Compound  Symmetry  Case  Method  Remark  Total magnetization of the cell [μ_B]  Largest on-site spin moment [μ_B]
rhombohedral Al<sub>2</sub>In<sub>3</sub>As<sub>5</sub>  R3m, No. 160  Hg<sub>In</sub> defect (site 2 of 3), 1 in 12  r²SCAN+rVV10  doubtful: the moment doesn't fit the electron count, so bands are partly filled on this k-mesh  0.556  0.071
InGaAl2O6  R3  N substituting for O (site 1 of 2), 16.7% N  PBE+D3(BJ)  -  1  0.629
monoclinic NbTa<sub>3</sub>N<sub>4</sub>O<sub>4</sub>  Cm, No. 8  C<sub>N</sub> defect (next to 1 Nb and 1 Ta), 25% C  r2SCAN  -  1  0.330
TiSiC2  P63mc  P substituting for C (next to 1 Si and 3 Ti), 1 in 16  PBEsol  doubtful  0.256  0.038
NiO  R-3m  neutral O vacancy, 28-atom cell  vdW-DF2  -  0.000  1.337
hawleyite (CdS)  -  neutral V<sub>Cd</sub> defect, 32-atom cell  PBE  doubtful: the moment doesn't fit the electron count, so bands are partly filled on this k-mesh  0.885  0.094
tetragonal SnTiSr<sub>2</sub>O<sub>6</sub>  I4/m, No. 87  Sb<sub>Sn</sub> defect, 1 in 4  RPBE  doubtful  0.095  0.021
rhombohedral PtCdF<sub>6</sub>  R-3, No. 148  In<sub>Pt</sub> defect, 1 in 4  r2SCAN  -  1  0.173